DFT results

Formula; System; Method; Average Si–N bond length over 4 bonds to the defect Si [Å]
AlN; Si replacing Al, charge state +1, C_3v symmetry; HSE06 at r2SCAN's lattice; 1.776